Simulation summary

compound & symmetry & case & method & remark & result & observed \\
\hline
h-BN-like ZnO with 8.33% Cd substitution on the cation sublattice, layers constrained to be planar & - & clamped to the wurtzite phase's (0001) plane at +1% biaxial strain, one quasi-random Zn44Cd4O48 cell & PBEsol & not checked against measurements & a-axis length 3.292 Å; cell parameter c 4.847 Å & - \\
(Zn, Zr) co-doped layered hexagonal AlN with 8.33% Zn and 8.33% Zr on the cation sites, layers held flat & - & clamped to the wurtzite phase's (0001) plane at -3% biaxial strain, one quasi-random Al40Zn4Zr4N48 cell & r2SCAN & not checked against measurements & a-axis length 3.074 Å; cell parameter c 4.866 Å & - \\
zinc blende GaN with Be on 4.17% of the cation sites and Ti on 4.17% of the cation sites & - & stress-free, one quasi-random Ga44Be2Ti2N48 cell & PBEsol & not checked against measurements & a-axis length 4.482 Å & - \\
TiO$_{2}$ (anatase, 16 f.u.) with Pb on 1 of the Ti sites and F on 2 of the O sites & - & lowest arrangement found, stress-free, space group P-4m2, the ideal anatase cell's axes a ≤ b & r²SCAN+rVV10 & not checked against measurements & unit-cell dimension a 3.778 Å; b 3.778 Å; unit-cell edge length c 10.045 Å; formula unit volume V$_{fu}$ 35.85 Å^3 & - \\
Pca2₁ Hf$_{0.25}$Zr$_{0.75}$O$_{2}$ with 12.5% Sc on cation sites, compensated by vacancies on 3.12% of O sites & - & stress-free, one quasi-random Zr21Hf7Sc4O62 cell & r²SCAN+rVV10 & not checked against measurements & a-axis length 5.226 Å; lattice parameter b 5.053 Å; cell parameter c 5.092 Å & - \\
layered hexagonal (held flat) GaN with In on 8.33% of the cation sites & - & clamped to the wurtzite phase's (0001) plane at +1% biaxial strain, one quasi-random Ga44In4N48 cell & r²SCAN+rVV10 & not checked against measurements & a-axis length 3.239 Å; cell parameter c 5.004 Å & - \\
RP-phase Sr$_{5}$Ti$_{4}$O$_{13}$ with 2 Sn_Ti per 2 f.u. & - & lowest arrangement found, stress-free, space group Cc, the ideal Ruddlesden-Popper cell's axes a ≤ b & LDA & not checked against measurements & unit-cell dimension a 3.877 Å; b 3.877 Å; unit-cell edge length c 35.892 Å; formula unit volume V$_{fu}$ 269.80 Å^3; mean bridging-anion bond angle between neighbouring octahedra 170.3 °; maximum lattice angle deviation from 90° 0.1 ° & - \\
a (001) superlattice of perovskite SrTiO3 and SrZrO3 & - & 2 and 2 cation planes in turn, stress-free, space group Pmc21, pseudocubic axes a ≤ b & LDA & not checked against measurements & unit-cell dimension a 3.971 Å; b 3.971 Å; unit-cell edge length c 3.947 Å; formula unit volume V$_{fu}$ 62.24 Å^3; mean bridging-anion bond angle between neighbouring octahedra 160.0 °; maximum lattice angle deviation from 90° 0.2 ° & - \\
B3-type AlN with cation-site occupancies of 12.5% Sr and 12.5% Zr & - & stress-free, one quasi-random Al36Sr6Zr6N48 cell & r2SCAN & not checked against measurements & a-axis length 4.588 Å & - \\
zb GaN with 2.08% anion substitution by P & - & stress-free, Ga48PN47 cell & r²SCAN+rVV10 & not checked against measurements & a-axis length 4.509 Å & - \\
B1-phase GaN with Li occupying 8.33% and Ti occupying 16.7% of cation sites & - & stress-free, one quasi-random Ga36Ti8Li4N48 cell & r2SCAN & not checked against measurements & a-axis length 4.232 Å & - \\
barium tin oxide & Pm$\bar{3}$m, cubic & cubic perovskite structure & r2SCAN & - & unit cell dimension a 4.133 Å & a = 4.109 Å (cubic perovskite) \\